Simulation summary

1. rhombohedral Sr3IrO6 (R-3c): hybrid DFT (HSE06) calculated band gap 2.26 eV
2. Sb(N3)3 (P-1): r2SCAN+rVV10 calculated band gap 2.62 eV
3. tetragonal YTaO4 (I41/amd): GW (G0W0@r2SCAN) calculated band gap 6.73 eV [experiment: YTaO4 (phase not stated): optical gap = 5.1 eV (absorbance spectrum)]
4. trigonal TlGeAsO6 (P-31c): hybrid DFT (HSE06) calculated band gap 2.50 eV
5. TiNbTc (I4mm): DFT (r2SCAN) calculated band gap 0.00 eV
6. monoclinic Rb3W2O8 (C2/c): hybrid DFT (HSE06) calculated band gap 2.85 eV
7. Ga3IO8 (Cmmm): G0W0 with spin-orbit coupling calculated band gap 2.37 eV
8. tetragonal Na2Si9P2 (P-4m2): r2SCAN+rVV10 calculated band gap 0.00 eV
9. orthorhombic LaCuMgS3 (Cmcm): hybrid DFT (HSE06) calculated band gap 2.03 eV
10. WMnFeAl (F-43m): hybrid DFT (HSE06) calculated band gap 0.27 eV
11. rhombohedral Ru8PdPt (R3m): HSE06+D3 calculated band gap 0.00 eV
12. hexagonal MgReCN (P63mc): DD-RSH-CAM with spin-orbit coupling calculated band gap 0.70 eV